- α-quartz SiO2 (space group P3221), F on O's site next to P on Si's site, charge +1, spin 1/2, about C1 symmetry, nucleus: O with 1 P at 1.55 Å and 1 Si at 1.68 Å, 1.55 Å from the atom with the most spin: PBEsol on HSE06 geometries (remark: this charge is never the stable one) ¹⁷O A<sub>iso</sub> -36.8 MHz, ¹⁷O axial hyperfine parameter b with A∥ = a + 2b -19.0 MHz, oxygen-17 quadrupole coupling constant (QCC) -6.30 MHz, local spin population from Voronoi analysis 0.106 electrons
- hydroxylated α-Al2O3(1-102), with 4.1 terminal OH and 4.1 bridging OH per nm², reaction O-H* + SiMe3(NMe2) → O-SiMe3* + HNMe2 (first ligand exchange), 1.22 nm² cell: rev-vdW-DF2//r²SCAN+rVV10 (remark: not checked against measurements) reaction energy at the most stable site found, from separated reactants to separated products -0.94 eV
- amorphous HfO<sub>2</sub> with 6.7 OH per 100 Å² of surface, reaction C2H2N3* + H* → triazole at a full inhibitor layer of 1,2,4-triazole (bound by triazole + OH* → C2H2N3* + H2O; 4.2 per nm²), 1.19 nm² cell: r²SCAN+rVV10 (remark: this method missed its lab check on layers' densities and losses; one patch of a glass that a learned potential made; other bonds change too) activation energy E<sub>a</sub> 1.21 eV, reaction energy before product desorption 0.36 eV, reaction energy with products at infinite separation 1.97 eV, gaseous product desorption energy 1.61 eV
- polar orthorhombic (Pca21) Hf0.5Zr0.5O2 with Bi on 12.5% of the cation sites and compensating vacancies on 3.12% of the O sites, stress-free, one quasi-random Hf14Zr14Bi4O62 cell, uniform polarization reversal with oxygen crossing the cation planes, through Pbcm: r²SCAN+rVV10 transition-state cell volume normalised by the number of cation sites 33.70 Å³, calculated bandgap (at the transition state) 2.82 eV